PBE+SOC predicts that Nb (Im-3m) has an electronic density of states near the Fermi level (within about 0.2 eV) of 1.442 states/eV per atom and an average v$_{F}$ of 5.831 10⁵ m/s.
WC gives YPt$_{5}$ (P6/mmm) (on the lattice of YRh5) (remark: doubtful) an electronic density of states near the Fermi level (within about 0.2 eV) of 0.575 states/eV per atom.
PW91 gives ScV$_{2}$N$_{2}$Br (P$\bar{6}$m2) an electronic density of states near the Fermi level (within about 0.2 eV) of 0.756 states/eV per atom, a G$_{Hill}$ of 58.87 GPa, a Young's modulus E in the Hill approximation of 155.8 GPa, a second-order elastic constant C$_{11}$ of 265.1 GPa, a second-order elastic constant C$_{12}$ of 56.25 GPa and a second-order elastic constant C$_{13}$ of 82.98 GPa.
PBE+D3(BJ) gives Cu$_{3}$Zn$_{3}$P$_{4}$ (P$\bar{4}$3m) an electronic density of states near the Fermi level (within about 0.2 eV) of 0.400 states/eV per atom.